non-crystalline InGaZnO4 formed by cooling at 270 kelvin per picosecond, O atom (of a hydroxyl; neighbours In at 2.15 Å (which has 5 O), Zn at 2.30 Å (5 O), In at 2.42 Å (5 O); H at 0.974 Å; 0.97 Å from the defect) at interstitial H (charge +1; as a hydroxyl; nearest metals Zn at 2.6 Å, In at 2.6 Å, In at 2.7 Å, Zn at 2.9 Å and Ga at 3.2 Å), broadening of 1 eV, energy axis shifted so the ZnO peak matches experiment by LAK with a full core hole on r²SCAN geometries (remark: not checked against measurements; a learned potential made the glass; includes a lasting rearrangement of the glass) → maximum cross-section σ_max of the 1st of 2 O K-edge absorption peaks 1.37 Mb, O K-edge XAS peak cross-section (peak 2 of 2) 0.81 Mb
a-In-Zn-O (cation ratio In:Zn = 1:3), O atom (neighbours Zn at 1.89 Å (which has 3 O), Zn at 1.95 Å (4 O), Zn at 1.97 Å (5 O), In at 2.14 Å (5 O); 2.17 Å from the defect) at an O vacancy (charge 0; the missing O was bonded to 1 In and 3 Zn; nearest metals In at 1.7 Å, Zn at 1.8 Å, Zn at 2.1 Å, Zn at 2.5 Å and In at 3.3 Å), broadening of 1 eV, energy axis shifted so the ZnO peak matches experiment by LAK with a full core hole on r²SCAN geometries (remark: not checked against measurements; a learned potential made the glass; it may ionize in a larger cell) → maximum cross-section σ_max of the 1st of 3 O K-edge absorption peaks 0.76 Mb, O K-edge XAS peak cross-section (peak 2 of 3) 0.60 Mb, photoabsorption cross-section σ at the 3rd of 3 O K-edge peaks 0.67 Mb
amorphous In-Ga oxide (In:Ga = 3:1), O atom (neighbours Ga at 1.98 Å (which has 4 O), Ga at 2.08 Å (5 O), In at 2.24 Å (5 O), In at 2.29 Å (5 O); 2.19 Å from the defect) at an O vacancy (charge +2; the missing O was bonded to 2 In and 1 Ga; nearest metals In at 2.3 Å, Ga at 2.3 Å, In at 2.4 Å, Ga at 3.2 Å and In at 3.4 Å), 1 eV broadening, energy scale calibrated to ZnO's measured peak by LAK with a full core hole on r²SCAN geometries (remark: not checked against measurements; a learned potential made the glass; includes a lasting rearrangement of the glass) → maximum cross-section σ_max of the 1st of 3 O K-edge absorption peaks 1.07 Mb, O K-edge XAS peak cross-section (peak 2 of 3) 0.76 Mb, photoabsorption cross-section σ at the 3rd of 3 O K-edge peaks 0.68 Mb
amorphous In-Ga-Zn oxide (In:Ga:Zn = 3:1:2), O atom (neighbours Zn at 1.99 Å (which has 4 O), In at 2.14 Å (6 O), In at 2.23 Å (6 O), In at 2.25 Å (5 O)), defect-free, quenched sample 5, 1 eV broadening, energy scale calibrated to ZnO's measured peak by r²SCAN with a full core hole (remark: not checked against measurements; a learned potential made the glass) → maximum cross-section σ_max of the 1st of 3 O K-edge absorption peaks 1.11 Mb, O K-edge XAS peak cross-section (peak 2 of 3) 0.99 Mb, photoabsorption cross-section σ at the 3rd of 3 O K-edge peaks 0.41 Mb
a-In-Zn-O (cation ratio In:Zn = 1:5), O atom (neighbours Zn at 1.95 Å (which has 4 O), Zn at 2.04 Å (5 O), Zn at 2.05 Å (4 O), Zn at 2.11 Å (4 O); 1.92 Å from the defect) at an O vacancy (charge +2; the missing O was bonded to 4 Zn; nearest metals Zn at 1.9 Å, Zn at 2.0 Å, Zn at 2.1 Å, Zn at 2.5 Å and Zn at 2.9 Å), broadening of 1 eV, energy axis shifted so the ZnO peak matches experiment by r²SCAN with half a core hole (remark: not checked against measurements; a learned potential made the glass) → maximum cross-section σ_max of the 1st of 2 O K-edge absorption peaks 1.28 Mb, O K-edge XAS peak cross-section (peak 2 of 2) 0.49 Mb
amorphous In-Ga-Zn oxide (In:Ga:Zn = 4:1:1), O atom (neighbours Ga at 1.79 Å (which has 4 O), In at 2.05 Å (5 O), In at 2.22 Å (6 O)), defect-free, quenched sample 5, 1 eV broadening, energy scale calibrated to ZnO's measured peak by LAK with a full core hole on r²SCAN geometries (remark: not checked against measurements; a learned potential made the glass) → maximum cross-section σ_max of the 1st of 4 O K-edge absorption peaks 0.98 Mb, O K-edge XAS peak cross-section (peak 2 of 4) 0.84 Mb, photoabsorption cross-section σ at the 3rd of 4 O K-edge peaks 0.67 Mb, oxygen K-edge X-ray absorption cross section at peak 4 of 4 0.43 Mb
a-Ga-Zn-O (cation ratio Ga:Zn = 5:1), O atom (of a hydroxyl; neighbours Ga at 1.85 Å (which has 4 O), Zn at 2.01 Å (5 O); H at 0.966 Å; 0.97 Å from the defect) at interstitial H (charge +1; as a hydroxyl; nearest metals Ga at 2.5 Å, Zn at 2.6 Å, Ga at 2.8 Å, Ga at 3.4 Å and Zn at 3.5 Å), broadening of 1 eV, energy axis shifted so the ZnO peak matches experiment by r²SCAN with a full core hole (remark: not checked against measurements; a learned potential made the glass; includes a lasting rearrangement of the glass) → maximum cross-section σ_max of the 1st of 4 O K-edge absorption peaks 1.20 Mb, O K-edge XAS peak cross-section (peak 2 of 4) 1.17 Mb, photoabsorption cross-section σ at the 3rd of 4 O K-edge peaks 0.51 Mb, oxygen K-edge X-ray absorption cross section at peak 4 of 4 0.47 Mb
amorphous mixed oxide of indium, gallium and zinc in the atomic proportions 2:3:1, O atom (neighbours Ga at 1.84 Å (which has 4 O), Ga at 2.03 Å (5 O), Ga at 2.16 Å (5 O), In at 2.25 Å (6 O)), melt-quench model no. 1, without defects, 1 eV smearing, energy calibration from the experimental ZnO peak position by LAK with a full core hole on r²SCAN geometries (remark: not checked against measurements; a learned potential made the glass) → maximum cross-section σ_max of the 1st of 3 O K-edge absorption peaks 1.45 Mb, O K-edge XAS peak cross-section (peak 2 of 3) 0.85 Mb, photoabsorption cross-section σ at the 3rd of 3 O K-edge peaks 0.64 Mb
a-Ga-Zn-O (cation ratio Ga:Zn = 1:1), O atom (neighbours Ga at 1.84 Å (which has 4 O), Ga at 1.85 Å (4 O), Zn at 1.98 Å (4 O)), melt-quench model no. 1, without defects, 1 eV smearing, energy calibration from the experimental ZnO peak position by r²SCAN with half a core hole (remark: not checked against measurements; a learned potential made the glass) → maximum cross-section σ_max of the 1st of 3 O K-edge absorption peaks 1.20 Mb, O K-edge XAS peak cross-section (peak 2 of 3) 1.01 Mb, photoabsorption cross-section σ at the 3rd of 3 O K-edge peaks 0.55 Mb
amorphous mixed oxide of indium, gallium and zinc in the atomic proportions 3:2:1, O atom (neighbours Ga at 1.85 Å (which has 4 O), In at 2.05 Å (5 O), In at 2.12 Å (6 O)), melt-quench model no. 4, without defects, 1 eV smearing, energy calibration from the experimental ZnO peak position by r²SCAN with half a core hole (remark: not checked against measurements; a learned potential made the glass) → maximum cross-section σ_max of the 1st of 3 O K-edge absorption peaks 0.78 Mb, O K-edge XAS peak cross-section (peak 2 of 3) 0.92 Mb, photoabsorption cross-section σ at the 3rd of 3 O K-edge peaks 1.07 Mb
a-In-Ga-O (cation ratio In:Ga = 1:2), O atom (neighbours Ga at 1.82 Å (which has 4 O), Ga at 1.93 Å (5 O), Ga at 2.01 Å (5 O)), melt-quench model no. 5, without defects, 1 eV smearing, energy calibration from the experimental ZnO peak position by r²SCAN with half a core hole (remark: not checked against measurements; a learned potential made the glass) → maximum cross-section σ_max of the 1st of 2 O K-edge absorption peaks 1.29 Mb, O K-edge XAS peak cross-section (peak 2 of 2) 0.95 Mb
a-In-Zn-O (cation ratio In:Zn = 1:2), O atom (neighbours In at 2.11 Å (which has 5 O), In at 2.14 Å (6 O), In at 2.14 Å (6 O), In at 2.27 Å (5 O)), melt-quench model no. 2, without defects, 1 eV smearing, energy calibration from the experimental ZnO peak position by LAK with a full core hole on r²SCAN geometries (remark: not checked against measurements; a learned potential made the glass) → maximum cross-section σ_max of the 1st of 2 O K-edge absorption peaks 1.17 Mb, O K-edge XAS peak cross-section (peak 2 of 2) 0.71 Mb